- Pb3Ba (111) in #221: DFT (PBE) surface energy per unit area 0.32 J/m2
- tetragonal Zn2BaAs2 (103): r²SCAN+rVV10 surface energy per unit area 0.61 J/m2
- IrPS (211) in #198: DFT (r2SCAN) (remark: may be polar) surface energy per unit area 2.10 J/m2
- PtBaRaCs (0001) in #156: r²SCAN+rVV10 surface energy per unit area 0.20 J/m2
- CuBaSi (210) in #198: DFT (r2SCAN) surface energy per unit area 0.70 J/m2
- CsAc2Te3 in P-3m1, (0001) surface: DFT (r2SCAN) surface energy per unit area 0.32 J/m2
- UB2 in P6/mmm, (10-11) surface: DFT (PBE) surface energy per unit area 2.61 J/m2
- cubic perovskite PaBaO3 (110): DFT (r2SCAN) surface energy per unit area 0.63 J/m2
- MgCu2-type V2Zr (111): DFT (r2SCAN) surface energy per unit area 1.98 J/m2
- AlCuAcSi2 (112) in #107: DFT (r2SCAN) surface energy per unit area 0.92 J/m2
- LaBSe3 (10-1) in #14: r²SCAN+rVV10 surface energy per unit area 0.44 J/m2
- IrB2 (10-11) in #194: r²SCAN+rVV10 surface energy per unit area 1.80 J/m2